Simulation summary

Compound; Space group; Theory; Result
BaSc2Bi2O; P4/mmm; Boltzmann equation in r²SCAN+rVV10; "off-diagonal share of the phonon thermal conductivity at 300 K (r2SCAN including dispersion interactions) 3.04 %; mean fractional phonon linewidth ⟨Γ/ω⟩ at T = 300 K from vdW-corrected r²SCAN 3.3 %"
BiScS3; R3c; Boltzmann equation in r²SCAN+rVV10; "off-diagonal share of the phonon thermal conductivity at 300 K (r2SCAN including dispersion interactions) 13.9 %; max-to-min anisotropy ratio of the phonon thermal conductivity at 300 K from r²SCAN BTE calculations 1.24; minimum over directions of the lattice thermal conductivity κl at 300 K from r2SCAN Boltzmann transport 2.40 W/m-K; mean fractional phonon linewidth ⟨Γ/ω⟩ at T = 300 K from vdW-corrected r²SCAN 3.4 %; lattice thermal conductivity (κxx + κyy + κzz)/3 at 300 K (r2SCAN, BTE) 2.59 W/m-K"